Q: What does PBEsol on r2SCAN geometries give for an excess Co atom in non-crystalline Ge₂As₃Se₅ (net charge 0, mean of per-cell minimum-energy sites) (remark: not checked against measurements; a learned potential made the glass; the guest binds to a flaw of the glass in some cells; the glass settled further in some cells)?
A: The solution energy (against bulk Co) is 0.25 eV and the solution energy (against a free Co atom) is -5.57 eV.

Q: What does LAK on r2SCAN geometries give for an O atom (bonded to 3 Ga; 3.74 Å from the defect) at interstitial H (charge -1; as a hydroxyl; nearest metals Ga at 2.5 Å, In at 2.7 Å, In at 2.8 Å, In at 3.2 Å and Ga at 3.2 Å) in amorphous indium gallium zinc oxide with an atomic ratio of In:Ga:Zn = 1:4:1 (remark: such values missed their lab check; a learned potential made the glass; metals trap two of the electrons, and in HSE06 such forms are almost never as stable as charge +1)?
A: The quadrupole coupling C_Q of ¹⁷O is 4.73 MHz.

Q: What does r2SCAN-D4/SMD//B3LYP-D4 give for the aqueous cleavage of the Sn-O bond of Sn(OH)3-OSn(OH)2CH3 (a cluster model of a tin-oxo resist) by HF (3 further explicit waters, etchant at 1 mol/L, a path on which the metal first binds the new group) (remark: this method missed its lab check; includes the metal's uptake of water; the metal may hold too few waters; forms with a further bridge, which can be much lower, were left out)?
A: The Gibbs energy of the reactant complex relative to the separated reactants (25 °C) is -63.2 kJ/mol, the Gibbs energy of the first transition state relative to the separated reactants (Sn-F forms and H transfer, 25 °C) is -26.7 kJ/mol, the Gibbs energy of the intermediate relative to the separated reactants (with the bond whole and a new group other than water on the metal, 25 °C) is -84.7 kJ/mol, the Gibbs energy of the second transition state relative to the separated reactants (Sn-O breaks, 25 °C) is -46.6 kJ/mol and the Gibbs energy of the product complex relative to the separated reactants (25 °C) is -73.4 kJ/mol.

Q: What does DFT-r2SCAN give for an In atom (neighbours O at 2.02, 2.27, 2.27 and 2.30 Å; H at 1.77 Å; nearest metal In at 3.01 Å; 1.77 Å from the defect) at an O vacancy holding one H (charge -1; as H on metal; the missing O was bonded to 3 In and 1 Zn; nearest metals In at 1.8 Å, In at 2.3 Å, Zn at 2.7 Å, In at 3.7 Å and In at 3.8 Å) in In-Zn-O in the amorphous phase (In:Zn at. ratio 2:1) (remark: not checked against measurements; a learned potential made the glass; it may ionize in a larger cell; metals trap two of the electrons, and in HSE06 such forms are almost never as stable as charge +1; without the cell's charged background, about 0.2 eV higher per unit of positive charge; with the core hole its sign may differ)?
A: The initial-state In 1s binding-energy shift (relative to its element's mean in the defect-free film) is 0.51 eV and the initial-state In 1s binding-energy shift (relative to the same atom without the defect) is 0.42 eV.